Computed values

Crystal & Symmetry & Method & Remark & Magnetic moment [μB per atom] \\
\hline
Y2ZnSi3 & Fddd, no. 70 & DFT (r2SCAN) & - & 0.00 \\
MgZr3 & Pm-3m & DFT (r2SCAN) & - & 0.00 \\
TaMn3Pt12 & P4/mmm, no. 123 & DFT (r2SCAN) & the magnetic order is undecided & 0.89 \\
Li3Tl & Fm-3m & DFT (r2SCAN) & - & 0.00 \\
Al5As3Se3 & Pmm2, no. 25 & r2SCAN+rVV10 & - & 0.00 \\
CdGa4P4S & R3m, no. 160 & r2SCAN+rVV10 & - & 0.00 \\
KAg2SbS4 & I-42m & HSEsol & - & 0.00 \\
BiSc3Te2 & Immm & DFT (PBEsol) & - & 0.00 \\